First-principles data

Task: estimate the r2SCAN+SOC result for a neutral Ta antisite on the Al site (TaAl) (next to 8 Al, 1 Nb, 1 Ta and 2 W) in TaNbWAl<sub>9</sub> in Fmm2, orthorhombic (36-atom cell).
Answer: near-Fermi-level density of states (DOS, window half-width ≈ 0.4 eV) 0.261 states/eV per atom

Q: What does r²SCAN give for a MoBiO<sub>4</sub>(010) slab in Pnc2, orthorhombic (8.1 Å film)?
A: The γ<sub>surf</sub> is 0.26 J m⁻².

Task: estimate the HISS result for substitutional Cd on the In site (CdIn) (next to 1 In and 11 Pd) in Pd<sub>13</sub>In<sub>3</sub> in Amm2, orthorhombic (1 in 6).
Answer: near-Fermi-level density of states (DOS, window half-width ≈ 0.4 eV) 0.395 states/eV per atom

Task: estimate the HSE03 result for a neutral Ge-on-Sn antisite in SnGe11 in R3 (48-atom cell).
Answer: near-Fermi-level density of states (DOS, window half-width ≈ 0.4 eV) 0.024 states/eV per atom

Q: What does DSH give for CaB<sub>2</sub>S<sub>4</sub> in Cc, monoclinic?
A: The theoretical largest gap near E<sub>F</sub> is 4.287 eV and the theoretical gap between the highest occupied and lowest unoccupied levels is 4.287 eV.

Q: What does r²SCAN give for the (11-20) surface of θ-TaN in P-6m2 (7.3 Å film)?
A: The γ<sub>surf</sub> is 3.43 J m⁻².

Q: What does HSE give for the (100) surface of TiPd7 in I4/mmm (9.7 Å film) (remark: doubtful: it includes the strain energy of another functional's geometry)?
A: The γ<sub>surf</sub> is 1.68 J m⁻².

Task: estimate the r2SCAN+rVV10 result for a neutral Ge-site vacancy (VGe) (site 2 of 3) in Ge<sub>3</sub>Sb<sub>2</sub>Se<sub>3</sub>Te<sub>3</sub> in P1, triclinic (33-atom cell).
Answer: near-Fermi-level density of states (DOS, window half-width ≈ 0.4 eV) 0.228 states/eV per atom

Task: estimate the GGA-PBEsol result for ZnPt<sub>20</sub>Ag<sub>15</sub> in Cm, monoclinic.
Answer: near-Fermi-level density of states (DOS, window half-width ≈ 0.4 eV) 0.788 states/eV per atom

Task: estimate the LDA result for a Ca<sub>2</sub>Ag(100) slab in I4/mcm, tetragonal (14.8 Å film).
Answer: workfunction 1.51 eV

Task: estimate the GGA-PBEsol result for substitutional Ge on the Bi site (GeBi) (site 2 of 2) in Ca<sub>2</sub>Bi<sub>2</sub>O<sub>7</sub> in Imma, orthorhombic (1 in 8).
Answer: cell spin magnetic moment 1 μ_B and highest spin moment of any atom 0.154 μ_B

Q: What does PBEsol+DMFT give for NaCa<sub>3</sub>RuO<sub>6</sub> in R-3c, rhombohedral (remark: not the ground state)?
A: The largest paramagnetic-state d-shell local moment at long times is 2.342 μ_B and the largest instantaneous d-electron local moment is 2.660 μ_B.

Q: What does r2SCAN+SOC give for substitutional Si on the Sb site (SiSb) (site 1 of 3) in In<sub>2</sub>Al<sub>2</sub>PSb<sub>3</sub> in Pm, monoclinic (1 in 12) (remark: doubtful)?
A: The substitution energy is 0.81 eV.

Task: estimate the r2SCAN+rVV10 result for Cu<sub>2</sub>Bi<sub>2</sub>O<sub>2</sub>SSe in P4mm, tetragonal.
Answer: ΔE<sub>f</sub> -0.80 eV per atom

Q: What does PBEsol+SOC give for La<sub>4</sub>Y<sub>4</sub>Sc in I4/mmm, tetragonal?
A: The wavenumber of the lowest-lying optical phonon at the Brillouin zone centre (negative if imaginary) is 59.08 cm⁻¹.

Q: What does r²SCAN give for Rh5NiS8 in I-4m2?
A: The near-Fermi-level density of states (DOS, window half-width ≈ 0.4 eV) is 0.546 states/eV per atom.

Q: What does MACE-MPA-0 (machine-learned potential) give for P on the O site (PO) (site 1 of 9) in US₂O₉ in P1̄ (1 in 18)?
A: The substitution energy is 5.01 eV.

In experiments on bulk Sb2S3 (stibnite, Pnma), the band gap is 1.72 eV.
Task: estimate the r2SCAN+D3(BJ) result for a sheet of Sb2S3 in P-1 (2 layers).
Answer: theoretical bandgap 2.41 eV

Task: estimate the HISS result for the (311) surface of Pd3In in Pm-3m (4.8 Å film).
Answer: theoretical bandgap 0.00 eV

Task: estimate the vdW-DF-cx result for a Mg<sub>6</sub>InBi<sub>5</sub>(010) slab in P-1, triclinic (6.5 Å film) (remark: doubtful: it includes the strain energy of another functional's geometry).
Answer: γ<sub>surf</sub> 0.66 J m⁻²

Task: estimate the GGA-PBEsol result for a thin (100)-oriented layer of CaMg<sub>2</sub>Cu<sub>4</sub> (about 13 Å thick (on the ordered crystal's own axes)).
Answer: near-Fermi-level density of states (DOS, window half-width ≈ 0.2 eV) 0.441 states/eV per atom

Task: estimate the mBEEF result for a neutral Pd-on-Sc antisite in ScPd2In2 in P-3m1 (30-atom cell, from the pure elements) (remark: doubtful: it includes the strain energy of another functional's geometry).
Answer: formation energy E<sub>f</sub> 2.03 eV

Task: estimate the HSE12s result for substitutional Co on the Mn site (CoMn) (6-fold site) in Mn<sub>5</sub>NiS<sub>8</sub> in I-4m2, tetragonal (1 in 10).
Answer: cell spin magnetic moment 14 μ_B and highest spin moment of any atom 4.128 μ_B

Task: estimate the PET-OMAD-S (machine-learned potential) result for an Ag<sub>3</sub>Te<sub>2</sub>(001) slab in P-42<sub>1</sub>m, tetragonal (10.2 Å film).
Answer: γ<sub>surf</sub> 0.26 J m⁻²

Task: estimate the r²SCAN result for Nb substituting for Al in Co2AlSi2 in P-3m1 (1 in 6).
Answer: near-Fermi-level density of states (DOS, window half-width ≈ 0.4 eV) 0.284 states/eV per atom

Task: estimate the GGA-PBEsol result for a neutral Ga-site vacancy (VGa) (site 4 of 6) in Ga<sub>6</sub>AlP<sub>6</sub>As in R3m, rhombohedral (42-atom cell, from the pure elements) (remark: doubtful).
Answer: formation energy E<sub>f</sub> 3.05 eV

Q: What does r²SCAN give for Ta substituting for Pd in Pd in Fm-3m (6.25% Ta)?
A: The cell length a is 3.914 Å, the mean distance between the dopant and its 12 nearest neighbours is 2.738 Å and the volume change per atom is 0.444 %.

Q: What does GGA-PBEsol give for V2RhPt3 in Pmm2?
A: The near-Fermi-level density of states (DOS, window half-width ≈ 0.2 eV) is 0.801 states/eV per atom, the G<sub>H</sub> is 123.5 GPa, the VRH-averaged elastic modulus E is 322.4 GPa, the Poisson's ratio from the Hill-averaged bulk and shear moduli is 0.305, the isotropic aggregate V<sub>P</sub> is 5.304 km s⁻¹ and the transverse wave speed c<sub>T</sub> in a polycrystalline solid is 2.809 km s⁻¹.

Q: What does r²SCAN give for a RbNa<sub>2</sub>Bi(110) slab in Fm-3m, cubic (16.9 Å film)?
A: The γ<sub>surf</sub> is 0.30 J m⁻².

Task: estimate the MACE-MPA-0 (machine-learned potential) result for a neutral As-site vacancy (VAs) (4-fold site) in NaBe<sub>4</sub>As<sub>3</sub> in R-3m, rhombohedral (32-atom cell, from the pure elements).
Answer: formation energy E<sub>f</sub> 2.68 eV

Task: estimate the HISS result for a neutral B interstitial (B<sub>i</sub>) in MgZrPd in P31m, trigonal (27-atom cell) (remark: doubtful: the average over energy may be far from the value at the Fermi level itself, and can even change the other way).
Answer: near-Fermi-level density of states (DOS, window half-width ≈ 0.4 eV) 0.583 states/eV per atom

Task: estimate the r²SCAN result for Y2Fe2CSi2 in C2/m.
Answer: cell length a 10.53 Å, lattice parameter b 3.914 Å and lattice parameter c 6.734 Å